Sc$_3$In$_2$Al$_3$N$_8$ in Cm (+1.5% biaxial strain in the (010) plane) was studied in PET-OMat-S (machine-learned potential), where its volume per atom equals 11.0 A^3/atom.
Within LDA, PNbC$_2$ in P6$_3$mc (at 1 GPa) is found to have a volume per atom of 11.2 A^3/atom.
CoNi2Sn6 in I4/mmm was studied in PBEsol, where its volume per atom equals 19.5 A^3/atom.
TiSiGe in C2/m was studied in PBEsol, where its volume per atom equals 14.8 A^3/atom.